Simulation summary

The (001) surface of Pt2Ni (space group I41/amd) (11.4 Å film) was studied in MEAM (force field), where its surface formation energy equals 2.15 J m-2.
Neutral interstitial Ga in Ca2Ir4Ga3Sn (space group P-4m2) (supercell size: 30 atoms) was studied in DFT-PBEsol, where its D(E) averaged from about 0.4 eV below to about 0.4 eV above E_F equals 0.411 states/eV per atom.